Compound  Symmetry  Functional  Formation energy per atom [eV atom⁻¹]
Ba2YGeSe5  Cmc21  r2SCAN+rVV10  -1.80
Zr<sub>2</sub>V<sub>3</sub>W  R-3m  DFT-r2SCAN  -0.01
Fr<sub>2</sub>KInAs<sub>2</sub>  Ibam  r2SCAN+rVV10  -0.62
Cs<sub>3</sub>Ge<sub>2</sub>Cl<sub>7</sub>  I4/mmm  r2SCAN+rVV10  -1.70
FePd  Pmma  DFT-r2SCAN  -0.08
BaRhPdSi2  I-4m2  DFT-r2SCAN  -0.77
BaUZrO<sub>6</sub>  P-31c  DFT-r2SCAN  -3.47
MgIn<sub>12</sub>Ga<sub>6</sub>  R-3  DFT-r2SCAN  0.05
Ba<sub>4</sub>Cu<sub>11</sub>Te<sub>8</sub>S<sub>2</sub>  Pm  DFT-r2SCAN  -0.79
PdAu<sub>2</sub>Bi  P4/mmm  DFT-r2SCAN  -0.02
CrVSe<sub>4</sub>  P2/m  r2SCAN+rVV10  -0.74
Sr<sub>3</sub>Au<sub>2</sub>In<sub>4</sub>  C2/m  DFT-r2SCAN  -0.69